Simulation summary

compound & symmetry & system & functional & result & measured \\
\hline
CsCl-type CuTi & - & - & GGA-PBEsol & ρ_calc 6.579 g/cm3; mean nearest-neighbour distance 2.634 Å; lattice parameter along the a axis 3.041 Å; mean distance between the copper site and the 8 closest atoms 2.634 Å & CuTi (amorphous): density 6.25 g/cm³ \\
C10H4P2S2 & P2_1/c & - & r²SCAN+D3(BJ) & ρ_calc 1.574 g/cm3; mean nearest-neighbour distance 1.309 Å; lattice parameter along the a axis 4.621 Å; unit cell dimension b 9.676 Å; c-axis lattice parameter 11.90 Å; conventional-cell β 97.44 deg & - \\
ZrSe & P-62m & - & r²SCAN & ρ_calc 6.224 g/cm3; mean nearest-neighbour distance 2.630 Å; lattice parameter along the a axis 6.672 Å; c-axis lattice parameter 3.533 Å; mean distance between the selenium site and the 5 closest atoms 2.692 Å & - \\
Co4PtTi5 & P4/mmm & - & GGA-PBEsol & ρ_calc 8.482 g/cm3; mean nearest-neighbour distance 2.550 Å; lattice parameter along the a axis 2.879 Å; c-axis lattice parameter 15.83 Å; mean distance between the platinum site and the 14 closest atoms 2.897 Å & - \\
BaBiO6Rh & P-31m & - & r²SCAN & ρ_calc 6.277 g/cm3; mean nearest-neighbour distance 2.104 Å; lattice parameter along the a axis 5.414 Å; c-axis lattice parameter 11.37 Å & - \\
MgAl2GeO6 & R3 & - & HSE & ρ_calc 4.555 g/cm3; mean nearest-neighbour distance 1.871 Å; lattice parameter along the a axis 4.858 Å; c-axis lattice parameter 13.21 Å; mean distance between the germanium site and the 6 closest atoms 1.899 Å & - \\
NbS3SeSn2Te2 & Cm & - & rev-vdW-DF2 & ρ_calc 5.360 g/cm3; mean nearest-neighbour distance 2.625 Å; lattice parameter along the a axis 14.09 Å; unit cell dimension b 3.690 Å; c-axis lattice parameter 9.324 Å; conventional-cell β 103.6 deg & - \\
ordered Cs1.5Na1.5Sb & P3m1 & - & HSE & ρ_calc 3.330 g/cm3; mean nearest-neighbour distance 3.434 Å; lattice parameter along the a axis 5.582 Å; c-axis lattice parameter 13.14 Å; avg. 1NN shell distance (Sb site) 3.520 Å & - \\
As2Mg2MnO8 & P-1 & - & GGA-PBEsol & ρ_calc 3.919 g/cm3; mean nearest-neighbour distance 1.779 Å; lattice parameter along the a axis 5.287 Å; unit cell dimension b 5.296 Å; c-axis lattice parameter 6.600 Å; mean distance between the manganese site and the 4 closest atoms 2.074 Å & - \\
CaI6InPbTl & R3 & - & HSE & ρ_calc 4.806 g/cm3; mean nearest-neighbour distance 3.233 Å; lattice parameter along the a axis 8.514 Å; c-axis lattice parameter 21.92 Å; mean distance between the iodine site and the 4 closest atoms 3.370 Å & - \\
Co2Fe2Ni3Pt & I4mm & - & GGA-PBEsol & ρ_calc 11.04 g/cm3; mean nearest-neighbour distance 2.478 Å; lattice parameter along the a axis 3.541 Å; c-axis lattice parameter 14.41 Å; mean distance between the cobalt site and the 12 closest atoms 2.508 Å & - \\
BrI2Na3 & P1 & Cm order with 56% unlike pairs & GGA-PBEsol & ρ_calc 2.755 g/cm3; mean nearest-neighbour distance 2.901 Å & - \\
CoC4N2H4I2 & Cmmm & - & rVV10 & ρ_calc 3.624 g/cm3; mean nearest-neighbour distance 1.456 Å; lattice parameter along the a axis 6.778 Å; unit cell dimension b 13.01 Å; c-axis lattice parameter 4.081 Å; mean distance between the iodine site and the 2 closest atoms 2.791 Å & - \\
Mn2GeBr6 & P-31m & P-31m order with 33% unlike pairs & r²SCAN+rVV10 & ρ_calc 4.452 g/cm3; mean nearest-neighbour distance 2.703 Å; lattice parameter along the a axis 6.744 Å; c-axis lattice parameter 12.54 Å & - \\
SnP & P-3m1 & - & rev-vdW-DF2 & ρ_calc 4.917 g/cm3; mean nearest-neighbour distance 2.579 Å; lattice parameter along the a axis 4.004 Å; c-axis lattice parameter 7.280 Å; mean distance between the tin site and the 4 closest atoms 2.654 Å & a = 4.392, c = 6.04 Å (hexagonal); SnP (hexagonal): density 4.98 g/cm³ (298 K) \\
ordered Ta0.5Nb0.5Fe2 & P-3m1 & - & r²SCAN & ρ_calc 10.14 g/cm3; mean nearest-neighbour distance 2.541 Å; lattice parameter along the a axis 4.872 Å; c-axis lattice parameter 7.923 Å; mean distance between the niobium site and the 16 closest atoms 2.887 Å & - \\